Simulation summary

Ni2Pd16B3(110) slab [No. 12]
functional: DFT (r2SCAN)
surface energy: 1.6 J/m2

AuSn2SiAs3 [Pc]
functional: r2SCAN+rVV10
volume: 24 Å³/atom

Mg2Ni6Si5 [Pm-3]
functional: DFT (r2SCAN)
density: 5.72 g/cm³
energy above competing phases: 11 meV/atom
cohesive energy: 4.67 eV/atom
states at Fermi level: 0.36 per eV per atom

GeSe3 [Cmce]
functional: r2SCAN+rVV10
magnetic moment: 0.0 μB/atom